## atomic F adsorbed on Ru/Si-terminated CsCl-type RuSi(110) precovered with 14.4 Si per nm², 0.97 nm² cell
rev-vdW-DF2 results
remark: the surface itself rearranges
nearest surface Si distance from adsorbate F: 1.63 Å